Computed values

LuSeF [Pnma] by r2SCAN => modulus of rigidity 50 GPa, Young's modulus E 125 GPa
Sn2MgSrO6 [R3] by r2SCAN => enthalpy of formation -2.34 eV per atom
CuSn2 [I4/mcm] by r2SCAN => net spin moment 0.00 μ_B/atom
LiNbO3-type MgTiO3 [R3c], temperature: 300 by Boltzmann equation in PET-MAD, on a structure that the potential relaxed and DFT didn't => MLIP-BTE fraction of phonon thermal conductivity arising from intermode tunneling at 300 K 5 %, 4-phonon scattering normalised by total scattering for heat-transporting modes at 300 K (phonon Boltzmann equation, MLFF) 4 %, phonon mean-free-path at a normalised accumulated thermal conductivity of 0.5 at 300 K (Peierls–Boltzmann equation, ML interatomic potential) 25.8 nm
Al5FeSc [P4/mmm] by r2SCAN => average volume per atom 16.3 Å³ per atom
Ag4Mg2BaSi2 [P4/mmm] by r2SCAN => r2SCAN electron-phonon resistivity at 300 K in the lowest-resistivity direction 14.23 μΩ cm, resistivity ratio of the least conductive to the most conductive direction at the r2SCAN level 1.41, electrical resistivity due to phonon scattering at 77 K, calculated with Ziman's formula and the r2SCAN functional 2.64 μΩ cm, temperature coefficient of the phonon-limited resistivity at 300 K in r2SCAN 0.364 % per K, τ_Drude (300 K, r2SCAN) 14.2 fs, unscreened plasma frequency ω_p from the r²SCAN functional 4.67 eV
CaCoGe2 [Cmcm] by anisotropic Eliashberg theory in PBEsol => superconducting transition temperature from anisotropic Eliashberg theory 2.8 K
Be2Si [Fm-3m] by r2SCAN => average volume per atom 12.3 Å³ per atom